intermetallic YMgCu2 (Amm2) by DFT-r2SCAN -> volume 19.3 Å³ per atom
Ca2CrN3 (P-1) by DFT-r2SCAN -> single-crystal elastic constant C11 134 GPa, single-crystal elastic constant C12 67.9 GPa, single-crystal elastic constant C13 74.5 GPa, single-crystal elastic constant C22 232 GPa, single-crystal elastic constant C23 75.9 GPa, single-crystal elastic constant C33 223 GPa
Sc5Si2Se2 (Cmce) by DFT-r2SCAN -> mean atoms-in-molecules (AIM) basin volume for Sc 12.1 Å^3, mean atoms-in-molecules (AIM) basin volume for Si 27.0 Å^3, mean atoms-in-molecules (AIM) basin volume for Se 29.7 Å^3
intermetallic Pt4Cu2Ga (P1) by DFT-r2SCAN -> avg. Bader charge (Pt) -0.40 e, avg. Bader charge (Cu) 0.34 e, avg. Bader charge (Ga) 0.90 e